compound	space group	system	method	remark	result
Ru2PtNiAl4	P4mm	-	HSE06	-	calculated electronic band gap 0.00 eV
Ba6O5F (0 1 0) surface	C2/m	11.6 Å film	r²SCAN	-	calculated electronic band gap 0.00 eV
Ba2SrAg6	P-31m	neutral H interstitial, 27-atom cell	r2SCAN+D3(BJ)-ATM+SOC	-	density of states within about 0.4 eV of the Fermi energy 0.369 states/eV per atom
LiAlPb2O6	R3	-	PBEsol	-	calculated width of the largest electronic gap close to EF 0.940 eV; calculated HOMO-LUMO gap 0.940 eV
MgCdZn2O4	P-42m	neutral Zn vacancy, 32-atom cell	r2SCAN+D3(BJ)	-	calculated width of the largest electronic gap close to EF 1.403 eV; calculated HOMO-LUMO gap 0.000 eV
Sc8Se6Te3S3	P2/m	-	HSE06+D3	-	density 4.271 g/cm³; average nearest-neighbor distance 2.632 Å; a-axis length 6.727 Å; length of lattice vector b 3.882 Å; lattice constant c 19.65 Å; β angle of the conventional unit cell 96.05 deg
TiMoSSe3	P-6m2	vanadium atom occupying a Ti lattice site, 1 in 6	HSE06+D3(BJ)	-	net spin magnetic moment per cell 1.095 μ_B; highest spin moment of any atom 1.143 μ_B
magnesium germanide (10-10) surface	P-62m	18.5 Å film	r²SCAN	-	average nearest-neighbor distance 2.718 Å; vertical distance between the film's topmost and bottommost nuclei 16.78 Å; minimum nearest-neighbour distance 2.584 Å
B2NP	Pmn21	(100) surface, 10.0 Å film	r2SCAN+D3(BJ)-ATM	-	E_vac − E_CBM 4.00 eV
In4AlN2As3	Cm	Sn atom occupying an In lattice site (next to 4 As), 1 in 12	HSE06	-	density of states within about 0.4 eV of the Fermi energy 0.069 states/eV per atom
Nb3IrPt2 (1 0 1) surface	P4/mmm	5.5 Å film	PBEsol	-	calculated electronic band gap 0.00 eV
Zr3PtPd2Al3 (10-10) surface	P-62m	11.9 Å film	HSE06	doubtful: it includes the strain energy of another functional's geometry	specific surface energy 1.98 J/m²